Computed values

At the r2SCAN level, TiV3 (P4/nmm) shows a lattice constant a of 3.009 Å, a c of 12.59 Å, a mass density of 5.845 g/cm³, an average nearest-neighbor distance of 2.600 Å and a closest atom–atom distance of 2.547 Å.
According to r2SCAN, Sr2AuAg3Al4 (C222) has an electronic DOS in a window of about ±0.4 eV centered on the Fermi energy of 0.451 states/eV per atom.
At the rev-vdW-DF2 level, a nanosheet of 2H-tungsten ditelluride (2 layers thick) shows an ionization potential (IP) of 4.9 eV.
According to PBEsol+DMFT, a neutral Cl vacancy defect (2-fold site) in K2NaMnCl6 (I4/m) (30-atom supercell) has a largest paramagnetic-state d-shell local moment at long times of 4.802 Bohr magnetons and an instantaneous d-shell moment (maximum over sites) of 4.821 Bohr magnetons.
At the HSE06 level, a (100)-oriented surface of Pt2Ni5 (C2/m) (11.9 Å slab) shows an electron work function of 4.7 eV.
According to HSE06, a (001)-oriented surface of monoclinic europium(II) iodide (7.7 Å slab) has a maximum site-projected spin moment of 6.984 Bohr magnetons.
According to TM, Sn3GeSe4S4 (P1) (remark: doubtful: it includes the strain energy of another functional's geometry) has an E_mix (ref. GeSeS and SnSeS, both Pc) of 0.445 meV per atom.
At the MS1 level, a (001)-oriented surface of MoNi2 (Cmcm) (4.2 Å slab) (remark: doubtful: it includes the strain energy of another functional's geometry) shows a surface formation energy of 2.4 J/m^2.
At the r2SCAN level, Au replacing Co in Zr5CoPb3 (P63/mcm) (1 of 4 replaced) (remark: doubtful: a missing or small moment may come from starting with too little spin, or none) shows an energy of substitution of -1.1 eV.
According to HSE06, a neutral S vacancy (next to 3 Cr and 1 Cu) in CuZnCr4S8 (I-4m2) (28-atom cell, from the pure elements) (remark: doubtful: it includes the strain energy of another functional's geometry) has a ΔE_f of 1.3 eV.
At the SevenNet-l3i5 (machine-learned potential) level, a neutral Ge vacancy defect (next to 3 Te) in Ge2Bi2STe4 (R3m) (36-site supercell, all Δμ = 0 relative to the elemental phases) (remark: doubtful: it includes the strain energy of another functional's geometry) shows a ΔE_f of 0.3 eV.
At the PBEsol level, a neutral B-on-Mn antisite defect in SrB2MnO6 (R-3) (40-site supercell, all Δμ = 0 relative to the elemental phases) shows a ΔE_f of 2.1 eV.
At the PET-OMat-S (machine-learned potential) level, a neutral Au vacancy in Ca2AuO2Br (R-3m) (24-atom cell, from the pure elements) shows a ΔE_f of 1.4 eV.
According to PET-OMat-S (machine-learned potential), a (100)-oriented surface of HfCo4As2 (P42/mnm) (3.5 Å slab) has a surface formation energy of 1.7 J/m^2.
At the PBEsol level, the (100) surface of Pt6Ni2Al (C2/m) (8.1 Å film) shows a surface formation energy of 2.5 J/m^2.
At the r2SCAN level, Nb replacing Al (6-fold site) in theta-alumina (1 of 12 replaced) shows an energy of substitution of 3.8 eV.
According to r2SCAN+D3(BJ), a neutral Mg-on-Sn antisite defect in Mg4Ag3Sn (R-3m) (32-atom supercell) has an electronic DOS in a window of about ±0.4 eV centered on the Fermi energy of 0.267 states/eV per atom.
According to r2SCAN, a neutral O vacancy defect (site 1 of 2) in Ca3RuO6 (R-3) (40-atom supercell) has a total spin moment per cell of 10 Bohr magnetons and a maximum site-projected spin moment of 1.611 Bohr magnetons.
According to r2SCAN+SOC, a (11-20)-oriented surface of Ti4AuInC2 (P-6m2) (7.7 Å slab) has an electronic DOS in a window of about ±0.2 eV centered on the Fermi energy of 0.673 states/eV per atom.
At the r2SCAN level, Bi replacing As in chalcopyrite zinc silicon arsenide (1 of 16 replaced) shows an energy of substitution of 1.4 eV.
According to HSE06, a (11-20)-oriented surface of MgBiO3 (R-3) (5.6 Å slab) has a computed band-gap energy of 3.0 eV.
According to PBEsol, Ag replacing Cu in Cu2NiAsS4 (I-42m) (1 of 8 replaced) has an energy of substitution of 0.7 eV.
According to HSE06, Cd3PbSSeTe2 (Fmmm) has a computed band-gap energy of 0.0 eV.
At the BEEF-vdW level, Al replacing Si (site 1 of 4) in WMoSi4C6 (P3m1) (1 of 16 replaced) shows an electronic DOS in a window of about ±0.4 eV centered on the Fermi energy of 0.304 states/eV per atom.
At the PBEsol level, SrInSn4 (Immm) shows a Debye temperature from elastic wave velocities of 190.8 K.
According to r2SCAN, a neutral Ag-on-W antisite defect (4-fold site) in YAgW2O8 (C2/m) (24-atom supercell) has a total spin moment per cell of 1 Bohr magnetons and a maximum site-projected spin moment of 0.214 Bohr magnetons.
At the DD-r2SCANH level, Te replacing Br (site 3 of 6) in RbGaBr6 (P1) (1 of 18 replaced) (remark: doubtful) shows a computed largest spacing between adjacent energy levels near the Fermi level of 3.038 eV and a computed E_gap (HOMO-LUMO) of 3.038 eV.
According to r2SCAN, ZrAuGaSn (Pmmm) has an electronic DOS in a window of about ±0.4 eV centered on the Fermi energy of 0.415 states/eV per atom.
At the r2SCAN level, In replacing Sn in Cd2HfSnO6 (R3) (1 of 4 replaced) (remark: doubtful: the moment doesn't fit the electron count, so bands are partly filled on this k-mesh) shows a total spin moment per cell of 0.876 Bohr magnetons and a maximum site-projected spin moment of 0.066 Bohr magnetons.
At the PBEsol level, a neutral Mg-on-In antisite defect in Mg3Pd4In2 (P-3m1) (36-site supercell, all Δμ = 0 relative to the elemental phases) shows a ΔE_f of 0.0 eV.
According to HSEsol, CaMg2Zn9 (C2/m) has an electronic DOS in a window of about ±0.4 eV centered on the Fermi energy of 0.254 states/eV per atom.
According to PBEsol, a neutral Pd vacancy defect (site 3 of 3) in Ca2Pd4Ge3Si (P-4m2) (30-atom supercell) has an electronic DOS in a window of about ±0.4 eV centered on the Fermi energy of 0.473 states/eV per atom.